First-principles data

| Formula | System | Theory | Remark | Result |
|---|---|---|---|---|
| a-GaZnO (Ga:Zn = 2:1) | O atom (bonded to 1 Ga and 2 Zn; 3.65 Å from the defect) at interstitial H (charge -1; as a hydroxyl; nearest metals Ga at 2.4 Å, Ga at 2.4 Å, Ga at 2.5 Å, Ga at 2.5 Å and Ga at 2.6 Å) | DFT-r2SCAN | such values missed their lab check; a learned potential made the glass; metals trap two of the electrons, and in HSE06 such forms are almost never as stable as charge +1 | electric quadrupole coupling constant C_Q of the O-17 nucleus 5.39 MHz; η (EFG) 0.42 |
| a-InZnO (In:Zn = 5:1) | O atom (bonded to 4 In; to 3 In without the defect; 2.99 Å from the defect) at interstitial H (charge -1; as a hydroxyl; nearest metals In at 2.4 Å, In at 2.6 Å, In at 2.6 Å, In at 2.9 Å and In at 3.0 Å) | HSE06 on r²SCAN geometries | such values missed their lab check; a learned potential made the glass; it may ionize in a larger cell; metals trap two of the electrons, and in HSE06 such forms are almost never as stable as charge +1; includes a lasting rearrangement of the glass | electric quadrupole coupling constant C_Q of the O-17 nucleus 3.05 MHz |
| amorphous InGaZnO4 of low density (5.53 g/cm³) | O atom (bonded to 3 Ga; 2.68 Å from the defect) at an O vacancy holding one H (charge -1; as H on metal; the missing O was bonded to 1 In, 1 Ga and 2 Zn; nearest metals Ga at 1.9 Å, Zn at 2.0 Å, In at 2.2 Å, Zn at 2.7 Å and Ga at 3.5 Å) | HSE06 on r²SCAN geometries | such values missed their lab check; a learned potential made the glass; it may ionize in a larger cell; metals trap two of the electrons, and in HSE06 such forms are almost never as stable as charge +1 | electric quadrupole coupling constant C_Q of the O-17 nucleus 5.35 MHz |
| a-GaZnO (Ga:Zn = 1:2) | O atom (bonded to 1 Ga and 2 Zn at 1.81 to 1.94 Å) (the higher in coupling of 2 such), defect-free, quenched sample 1 | DFT-r2SCAN | such values missed their lab check; a learned potential made the glass | electric quadrupole coupling constant C_Q of the O-17 nucleus 4.88 MHz; η (EFG) 0.52 |
| amorphous In-Ga-Zn oxide (In:Ga:Zn = 4:1:1) | O atom (bonded to 2 In and 1 Ga; 3.12 Å from the defect) at interstitial H (charge -1; as a hydroxyl; nearest metals Zn at 2.3 Å, Ga at 2.5 Å, In at 2.5 Å, Zn at 2.7 Å and Ga at 2.8 Å) | HSE06 on r²SCAN geometries | such values missed their lab check; a learned potential made the glass; it may ionize in a larger cell; metals trap two of the electrons, and in HSE06 such forms are almost never as stable as charge +1 | electric quadrupole coupling constant C_Q of the O-17 nucleus 4.02 MHz |
| amorphous mixed oxide of indium, gallium and zinc in the atomic proportions 1:3:2 | O atom (neighbours Ga at 1.86 Å (which has 5 O), Zn at 2.00 Å (5 O), In at 2.20 Å (6 O), Zn at 2.40 Å (4 O); 2.91 Å from the defect) at interstitial H (charge -1; as H on metal; nearest metals Zn at 1.6 Å, Ga at 2.2 Å, Zn at 2.7 Å, Ga at 2.9 Å and In at 3.0 Å) | DFT-r2SCAN | such values missed their lab check; a learned potential made the glass; usually not the lowest form at this charge | electric quadrupole coupling constant C_Q of the O-17 nucleus 3.83 MHz; η (EFG) 0.47 |
| amorphous mixed oxide of indium, gallium and zinc in the atomic proportions 1:3:6 | O atom (bonded to 1 Ga and 2 Zn; 3.16 Å from the defect) at an O vacancy (charge 0; the missing O was bonded to 1 Ga and 3 Zn; nearest metals Zn at 2.1 Å, Zn at 2.1 Å, Zn at 2.5 Å, Ga at 2.6 Å and Ga at 3.1 Å) | LAK on r²SCAN geometries | such values missed their lab check; a learned potential made the glass | electric quadrupole coupling constant C_Q of the O-17 nucleus 5.36 MHz |
| a-InZnO (In:Zn = 1:1) | O atom (bonded to 3 In; 2.98 Å from the defect) at an O vacancy holding one H (charge -1; as H on metal; the missing O was bonded to 4 In; nearest metals In at 1.9 Å, In at 2.1 Å, In at 2.3 Å, In at 2.6 Å and Zn at 3.1 Å) | LAK on r²SCAN geometries | such values missed their lab check; a learned potential made the glass; it may ionize in a larger cell; metals trap two of the electrons, and in HSE06 such forms are almost never as stable as charge +1 | electric quadrupole coupling constant C_Q of the O-17 nucleus -3.33 MHz |
| amorphous mixed oxide of indium, gallium and zinc in the atomic proportions 2:1:1 | O atom (bonded to 1 In and 2 Ga; 3.60 Å from the defect) at interstitial H (charge +1; as a hydroxyl; nearest metals Ga at 2.5 Å, In at 2.6 Å, In at 2.6 Å, Zn at 2.8 Å and In at 2.9 Å) | HSE06 on r²SCAN geometries | such values missed their lab check; a learned potential made the glass | electric quadrupole coupling constant C_Q of the O-17 nucleus 5.16 MHz |
| a-InZnO (In:Zn = 1:5) | O atom (bonded to 1 In and 3 Zn at 1.97 to 2.06 Å), defect-free, quenched sample 1 | r²SCAN with semicore states | such values missed their lab check; a learned potential made the glass; the sign means little, as η is near 1 | electric quadrupole coupling constant C_Q of the O-17 nucleus -2.25 MHz |
| amorphous In-Ga-Zn oxide (In:Ga:Zn = 2:1:2) | O atom (of a hydroxyl; neighbours Zn at 1.90 Å (which has 4 O), In at 2.10 Å (6 O); H at 1.011 Å; 1.01 Å from the defect) at interstitial H (charge -1; as a hydroxyl; nearest metals Zn at 2.3 Å, Zn at 2.4 Å, In at 2.5 Å, In at 2.7 Å and In at 3.3 Å) | DFT-r2SCAN | such values missed their lab check; a learned potential made the glass; metals trap two of the electrons, and in HSE06 such forms are almost never as stable as charge +1; includes a lasting rearrangement of the glass | electric quadrupole coupling constant C_Q of the O-17 nucleus 3.97 MHz; η (EFG) 0.58 |
| amorphous Ga₂O₃ | O atom (bonded to 4 Ga at 1.95 to 2.22 Å), defect-free, quenched sample 3 | HSE06 on r²SCAN geometries | such values missed their lab check; a learned potential made the glass | electric quadrupole coupling constant C_Q of the O-17 nucleus 4.55 MHz |